{"compound": "monoclinic Hf3S4SeTe", "space_group": "Cm, monoclinic", "system": "ultrathin sheet, 2-layer", "method": "HSE06+D3", "⟨d_NN⟩ [Å]": 2.575, "vertical height h between the lowest and highest atoms [Å]": 9.722, "average interlayer distance d [Å]": 6.386}
{"compound": "CuSe2", "system": "slab cut parallel to the (10-10) plane, thickness ~10 Å, Te replacing the outermost Se atoms", "method": "PBEsol", "⟨d_NN⟩ [Å]": 2.464, "vertical height h between the lowest and highest atoms [Å]": 9.355, "distance from a substituted site to the nearest host atom in the film [Å]": 2.581}
{"compound": "tetragonal V5Sb4(110)", "space_group": "I4/m, tetragonal", "system": "6.9-Å-thick slab", "method": "r2SCAN", "⟨d_NN⟩ [Å]": 2.599, "vertical distance between the film's topmost and bottommost nuclei [Å]": 4.848, "shortest interatomic contact [Å]": 2.426}
{"compound": "orthorhombic UCoGe(010)", "space_group": "Pnma, orthorhombic", "system": "4.3-Å-thick slab", "method": "PBEsol", "⟨d_NN⟩ [Å]": 2.349, "vertical distance between the film's topmost and bottommost nuclei [Å]": 3.066, "shortest interatomic contact [Å]": 2.296}
{"compound": "tetragonal BeZnTe2(110)", "space_group": "I-42d, tetragonal", "system": "10.3-Å-thick slab", "method": "HSE06", "⟨d_NN⟩ [Å]": 2.462, "vertical distance between the film's topmost and bottommost nuclei [Å]": 8.925, "shortest interatomic contact [Å]": 2.363}
{"compound": "Y3Ag2Al", "space_group": "P4/mmm", "system": "(110) surface, 10.1 Å film", "method": "r2SCAN", "⟨d_NN⟩ [Å]": 3.034, "vertical distance between the film's topmost and bottommost nuclei [Å]": 7.699, "shortest interatomic contact [Å]": 2.976}
{"compound": "Ta2Te3", "space_group": "P21/m", "system": "sheet, 2 layers", "method": "r2SCAN+D3(BJ)", "⟨d_NN⟩ [Å]": 2.766, "vertical height h between the lowest and highest atoms [Å]": 11.25, "average interlayer distance d [Å]": 7.174}
{"compound": "hexagonal YRu2(10-10)", "space_group": "P63/mmc, hexagonal", "system": "13.5-Å-thick slab", "method": "r2SCAN", "⟨d_NN⟩ [Å]": 2.677, "vertical distance between the film's topmost and bottommost nuclei [Å]": 12.32, "shortest interatomic contact [Å]": 2.413}
{"compound": "orthorhombic ScPtIn2(001)", "space_group": "Cmcm, orthorhombic", "system": "3.8-Å-thick slab", "method": "r2SCAN", "⟨d_NN⟩ [Å]": 2.817, "vertical distance between the film's topmost and bottommost nuclei [Å]": 3.010, "shortest interatomic contact [Å]": 2.804}
{"compound": "PuRu", "space_group": "Pm-3m", "system": "(110) surface, 14.1 Å film", "method": "PBEsol", "remark": "doubtful", "⟨d_NN⟩ [Å]": 2.791, "vertical distance between the film's topmost and bottommost nuclei [Å]": 11.98, "shortest interatomic contact [Å]": 2.619}
{"compound": "Sc2MnNiO6", "space_group": "P21/c", "system": "(010) surface, 5.3 Å film", "method": "HSE06", "remark": "not the ground state", "⟨d_NN⟩ [Å]": 1.885, "vertical distance between the film's topmost and bottommost nuclei [Å]": 4.766, "shortest interatomic contact [Å]": 1.770}
{"compound": "orthorhombic SrMg5In6(010)", "space_group": "Cmmm, orthorhombic", "system": "21.2-Å-thick slab", "method": "r2SCAN", "⟨d_NN⟩ [Å]": 3.126, "vertical distance between the film's topmost and bottommost nuclei [Å]": 19.23, "shortest interatomic contact [Å]": 3.054}
{"compound": "Hf5RhSb2", "space_group": "I4/mcm", "system": "(101) surface, 9.8 Å film", "method": "r2SCAN", "⟨d_NN⟩ [Å]": 2.733, "vertical distance between the film's topmost and bottommost nuclei [Å]": 8.802, "shortest interatomic contact [Å]": 2.533}
{"compound": "trigonal Sn3Sb2Se6(10-11)", "space_group": "P-31m, trigonal", "system": "9.3-Å-thick slab", "method": "PBEsol", "⟨d_NN⟩ [Å]": 2.700, "vertical distance between the film's topmost and bottommost nuclei [Å]": 7.738, "shortest interatomic contact [Å]": 2.593}
{"compound": "monoclinic RuAsTe(001)", "space_group": "P21/c, monoclinic", "system": "8.8-Å-thick slab", "method": "r2SCAN", "⟨d_NN⟩ [Å]": 2.448, "vertical distance between the film's topmost and bottommost nuclei [Å]": 7.280, "shortest interatomic contact [Å]": 2.325}
{"compound": "Pd3Ge4", "space_group": "R-3m", "system": "(11-20) surface, 5.9 Å film", "method": "r2SCAN", "⟨d_NN⟩ [Å]": 2.481, "vertical distance between the film's topmost and bottommost nuclei [Å]": 4.259, "shortest interatomic contact [Å]": 2.446}
{"compound": "orthorhombic Y2Rh2Zn(010)", "space_group": "Immm, orthorhombic", "system": "8.7-Å-thick slab", "method": "r2SCAN", "⟨d_NN⟩ [Å]": 2.633, "vertical distance between the film's topmost and bottommost nuclei [Å]": 8.120, "shortest interatomic contact [Å]": 2.442}
{"compound": "LaScCu4", "space_group": "P6/mmm", "system": "(10-10) surface, 3.7 Å film", "method": "r2SCAN", "⟨d_NN⟩ [Å]": 2.627, "vertical distance between the film's topmost and bottommost nuclei [Å]": 2.432, "shortest interatomic contact [Å]": 2.432}
{"compound": "orthorhombic Au4Al(010)", "space_group": "Cmmm, orthorhombic", "system": "19.5-Å-thick slab", "method": "r2SCAN", "⟨d_NN⟩ [Å]": 2.595, "vertical distance between the film's topmost and bottommost nuclei [Å]": 17.76, "shortest interatomic contact [Å]": 2.562}
{"compound": "trigonal MgCd2Zn3S6(10-10)", "space_group": "P31m, trigonal", "system": "11.7-Å-thick slab", "method": "HSE06", "⟨d_NN⟩ [Å]": 2.356, "vertical distance between the film's topmost and bottommost nuclei [Å]": 10.33, "shortest interatomic contact [Å]": 2.257}
{"compound": "orthorhombic Ba2Si(001)", "space_group": "Pnma, orthorhombic", "system": "5.0-Å-thick slab", "method": "r2SCAN", "⟨d_NN⟩ [Å]": 3.242, "vertical distance between the film's topmost and bottommost nuclei [Å]": 2.961, "shortest interatomic contact [Å]": 3.242}
{"compound": "tetragonal LaScIn(100)", "space_group": "P4/nmm, tetragonal", "system": "9.4-Å-thick slab", "method": "r2SCAN", "⟨d_NN⟩ [Å]": 3.026, "vertical distance between the film's topmost and bottommost nuclei [Å]": 7.117, "shortest interatomic contact [Å]": 2.873}
{"compound": "tetragonal Zr2BiO2(101)", "space_group": "I4/mmm, tetragonal", "system": "3.5-Å-thick slab", "method": "r2SCAN", "⟨d_NN⟩ [Å]": 2.274, "vertical distance between the film's topmost and bottommost nuclei [Å]": 2.428, "shortest interatomic contact [Å]": 2.094}
{"compound": "rhombohedral Fe2CoNi(11-20)", "space_group": "R3m, rhombohedral", "system": "3.7-Å-thick slab", "method": "r2SCAN", "⟨d_NN⟩ [Å]": 2.357, "vertical distance between the film's topmost and bottommost nuclei [Å]": 2.437, "shortest interatomic contact [Å]": 2.207}